Computed values

An N atom (in C11H24N3Zr; bonded to H, 2 C and Zr; donating an H bond to O) of reacted ZrCp(NMe2)3 (turned into C11H24N3Zr (with H from the slab, on O)) on low-cristobalite SiO2 (101) facet terminated by single silanols at 4.9/nm² (surface concentration Γ = 0.61 nm⁻²) was studied in r²SCAN ΔSCF on r²SCAN+rVV10 geometries (remark: not checked against measurements; other products may be lower), where its ΔEB(N 1s) referenced to the mean of 3 N atoms bonded to 2 C and Zr in gas-phase CpZr(NMe2)3 equals 2.57 eV, its initial-state part of the N 1s shift (relative to N bonded to 2 C and Zr in gaseous ZrCp(NMe2)3, a mean over 3 such atoms) equals 2.46 eV and its final-state (screening) part of the N 1s shift (relative to N bonded to 2 C and Zr in gaseous ZrCp(NMe2)3, a mean over 3 such atoms) equals 0.11 eV.
Within HSE06 ΔSCF on r²SCAN+rVV10 geometries, an N atom (in H7N3Ta; bonded to 3 H and Ta) of the adsorbed product of the step N-H* + N-Ta(NH2)4* → (N)2Ta(NH2)3* + NH3 (earlier: TaCl5 binds at N-H and loses Cl as HCl, then NH3 replaces the grafted group's Cl with NH2, releasing HCl (four times)) on (10-10)-oriented AlN whose outermost Al atoms each carry one NH2 and whose outermost N atoms each carry one H (surface concentration Γ = 1.08 nm⁻²) (remark: not checked against measurements; one NH2 had gained or lost an atom beforehand, which the equation doesn't show; the product may have lower forms) is found to have a ΔEB(N 1s) relative to N bound to 3 H in NH3(g) of 0.00 eV.
An N atom (in C2H6N; bonded to 2 C, and to Hf of the surface) of the adsorbed product of the step Zr(NMe2)4 → Zr(NMe2)3* + NMe2* on clean monoclinic HfO2(-111) surface (surface concentration Γ = 0.76 nm⁻²) was studied in r²SCAN ΔSCF on r²SCAN+rVV10 geometries (remark: not checked against measurements; the product may have lower forms), where its change in N 1s binding energy from that of N bonded to 2 C and Zr in tetrakis(dimethylamino)zirconium vapour equals -0.76 eV, its N 1s initial-state CLS (vs. N bonded to 2 C and Zr in gas-phase TDMAZr) equals 0.24 eV and its core-hole screening contribution to the nitrogen 1s shift relative to N bonded to 2 C and Zr in gaseous Zr(NMe2)4 equals -1.00 eV.
Within r²SCAN ΔSCF on r²SCAN+rVV10 geometries, an N atom (bonded to H and 2 C, and to Al of the surface) of intact adsorbed HNEtMe on bare α-Al2O3(0001) (coverage 0.73 per nm²) (remark: not checked against measurements) is found to have a core-level N 1s binding-energy shift (relative to N bonded to H and 2 C in gaseous HNEtMe) of 1.43 eV, an initial-state part of the N 1s shift (relative to N bonded to H and 2 C in gaseous HNEtMe) of 2.50 eV and a final-state (screening) part of the N 1s shift (relative to N bonded to H and 2 C in gaseous HNEtMe) of -1.07 eV.